{"compound": "TiN(111), with a full layer of O in the places of the next N, and H on one O in three", "system": "reaction O-H* + Ru(dmbd)(CO)3 → O-Ru(CO)3(dmbd·H)* (Ru(dmbd)(CO)3 = tricarbonyl(2,3-dimethylbutadiene)ruthenium), 0.93 nm² cell", "method": "optB88-vdW//r2SCAN+rVV10", "remark": "not checked against measurements", "ΔE_rxn (separated reactants → adsorbed products) [eV]": -0.43}
{"compound": "H-passivated Ge(100)-2×1 with each dimer atom bonded to one H", "system": "reaction Ge-H* + Si2H6 → Ge-SiH2(SiH3)* + H2, 1.28 nm² surface unit cell", "method": "r2SCAN+rVV10", "remark": "other bonds change too", "H-H separation at the saddle point (bond formed in the reaction) [Å]": 0.81, "d_TS(Si–Ge) of the bond formed in the reaction [Å]": 3.84, "d_TS(Ge–H) of the bond cleaved in the reaction [Å]": 2.27, "d_TS(Si–H) of the bond cleaved in the reaction [Å]": 2.00, "lower bound on the imaginary frequency of the transition state [cm^-1]": 266, "zero-point correction to the activation energy measured from the separated reactants [eV]": 0.00}
{"compound": "bare Cu(100)", "system": "reaction Ru(EtCp)2 → C14H17Ru* + H* (by C-H scission; Ru(EtCp)2 = bis(ethylcyclopentadienyl)ruthenium) at a full inhibitor layer of aniline (bound by aniline → C6H6N* + ½ H2; 3.9 per nm²), 1.01 nm² cell, gas at 10 Pa", "method": "transition-state theory on rev-vdW-DF2//r2SCAN+rVV10", "remark": "not checked against measurements; crowded by its periodic images; with estimated vibrations", "Arrhenius E_a of the reaction from the adsorbed state at 250 °C [eV]": 2.75, "decadic logarithm of the rate coefficient in s⁻¹ for reaction out of the adsorbed state at 250 °C": -12.8}
{"compound": "a-HfO₂ with a surface OH coverage of 6.7 per nm²", "system": "reaction HfCl4 → HfCl3* + Cl* at a full inhibitor layer of 1,2-ethanedithiol (bound by ethanedithiol + OH* → C2H5S2* + H2O; 3.3 per nm²), 1.19 nm² surface unit cell", "method": "optB88-vdW//r2SCAN+rVV10", "remark": "not checked against measurements; one patch of a glass that a learned potential made", "saddle-point energy relative to the isolated reactants [eV]": -0.24, "reaction barrier from the adsorbed state [eV]": 0.96, "E_TS(inhibited) − E_TS(uninhibited), each at its best site [eV]": 1.76, "ΔE_rxn (separated reactants → adsorbed products) [eV]": -0.62}
{"compound": "hydroxylated wurtzite ZnO(0001) (5.6 bridging OH/nm²)", "system": "reaction O-[C3H9Si]* + Hf(NMe2)4 → O-Hf(NMe2)3* + [C3H9Si]NMe2 (Hf(NMe2)4 = tetrakis(dimethylamido)hafnium) at a full inhibitor layer of (dimethylamino)trimethylsilane (bound by SiMe3(NMe2) + H* → SiC3H9* + C2H7N; 2.8 per nm²), less one molecule per cell,, 1.44 nm² supercell, gas pressure 10 Pa", "method": "transition-state theory on HSE06-D3(BJ)//r2SCAN+rVV10", "remark": "not checked against measurements; an unconfirmed saddle; the polar slab has an unscreened field; with estimated vibrations", "common logarithm of the net per-site reaction rate in s⁻¹ at 150 °C, competition from other reactions ignored": -5.9, "common logarithm of the net per-site reaction rate in s⁻¹ at 250 °C, competition from other reactions ignored": -5.2, "common logarithm of the net per-site reaction rate in s⁻¹ at 350 °C, competition from other reactions ignored": -5.6}
{"compound": "Ru (0001), bare", "system": "bis(ethylcyclopentadienyl)ruthenium adsorbed on a full inhibitor layer of acetone (bound by acetone → C3H5O* + ½ H2; 4.4 per nm²), less one molecule per cell,, 1.57 nm² surface unit cell", "method": "transition-state theory on rev-vdW-DF2//r2SCAN+rVV10", "remark": "not checked against measurements; with estimated vibrations", "Arrhenius activation energy of molecular desorption at 250 °C [eV]": 0.88, "log10 of the molecular desorption rate constant in s⁻¹ at 150 °C": 7.7, "log10 of the molecular desorption rate constant in s⁻¹ at 250 °C": 9.8, "log10 of the molecular desorption rate constant in s⁻¹ at 350 °C": 11.1}
{"compound": "Mo (110), bare", "system": "reaction MoF6 → MoF4* + F* + F* at a full inhibitor layer of pyridine (bound by pyridine → C5H4N* + ½ H2; 4.6 per nm²), 1.54 nm² surface unit cell", "method": "rev-vdW-DF2//r2SCAN+rVV10", "remark": "not checked against measurements; the inhibitors move aside, over an unknown barrier", "ΔE_rxn (separated reactants → adsorbed products) [eV]": -1.57}
{"compound": "W (110), bare", "system": "tricarbonyl(trimethylenemethane)ruthenium adsorbed on a full inhibitor layer of aniline (bound by aniline → C6H6N* + ½ H2; 2.7 per nm²), 1.48 nm² surface unit cell", "method": "rev-vdW-DF2//r2SCAN+rVV10", "remark": "not checked against measurements", "molecular E_ads, negative for exothermic adsorption [eV]": -0.61}
{"compound": "(101) surface of α-cristobalite SiO₂ at a coverage of 4.9 OCH₃ nm⁻²", "system": "reaction OMe* + MoOCl4 → MoOCl4(OMe)* (bound by one of its O in the place of that OMe), 1.63 nm² surface unit cell", "method": "HSE06-D3(BJ)//r2SCAN+rVV10", "remark": "r2SCAN+rVV10 missed its lab check on barriers; an unconfirmed saddle", "reaction barrier from the adsorbed state [eV]": 1.40, "saddle-point energy relative to the isolated reactants [eV]": 0.64}
{"compound": "bare NiAl(110)", "system": "reaction Ru(EtCp)2 → C14H17Ru* + H* (by C-H scission; Ru(EtCp)2 = bis(ethylcyclopentadienyl)ruthenium), 0.92 nm² cell", "method": "rev-vdW-DF2//r2SCAN+rVV10", "remark": "not checked against measurements", "ΔE_rxn (separated reactants → adsorbed products) [eV]": -0.28}
{"compound": "a-Al₂O₃ with a surface OH coverage of 7.2 per nm²", "system": "reaction O-H* + MoO2Cl2 → O-MoO2Cl* + HCl at a full inhibitor layer of (dimethylamino)dimethyl(octyl)silane (bound by SiMe2(nOct)(NMe2) + H* → SiC10H23* + C2H7N; 2.7 per nm²), less one molecule per cell,, 1.11 nm² surface unit cell", "method": "r2SCAN+rVV10", "remark": "one patch of a glass that a learned potential made; the slab has a lower form", "Bader charge of the reacting O atom at the transition state [e]": -1.40, "Bader charge of the reacting H atom at the transition state [e]": 0.61, "Bader charge of the reacting Mo atom at the transition state [e]": 2.60, "Bader charge of the reacting Cl atom at the transition state [e]": -0.69}
{"compound": "pristine TiC(100)", "system": "reaction Hf(NEtMe)4 → Hf(NEtMe)3* + NEtMe* (Hf(NEtMe)4 = tetrakis(ethylmethylamido)hafnium), 1.21 nm² supercell, gas pressure 10 Pa", "method": "transition-state theory on r2SCAN+rVV10", "remark": "this method missed its lab check on sticking probabilities; a higher saddle may lie on the way; crowded by its periodic images", "Arrhenius E_a of the reaction from the adsorbed state at 250 °C [eV]": 1.01, "log10 of the frequency factor for reaction of the adsorbed molecule in s⁻¹ at 250 °C": 13.9, "decadic logarithm of the rate coefficient in s⁻¹ for reaction out of the adsorbed state at 250 °C": 4.2, "lg(k_rev/s⁻¹), T = 250 °C": 4.8, "log10 of the one-way (forward) rate per site in s⁻¹ at 250 °C, with no reverse reaction": 3.8}